Calculated properties

Task: estimate the PBEsol+DMFT result for PdLi₂S₂ [#36].
Answer: highest long-lived on-site d-electron moment in the paramagnetic (PM) phase 0.020 Bohr magnetons and maximum instantaneous local moment of a d shell 0.789 Bohr magnetons

Task: estimate the PBEsol+DMFT result for Ni8N [Fm-3m].
Answer: highest long-lived on-site d-electron moment in the paramagnetic (PM) phase 0.557 Bohr magnetons, maximum instantaneous local moment of a d shell 1.060 Bohr magnetons and effective mass enhancement 2.402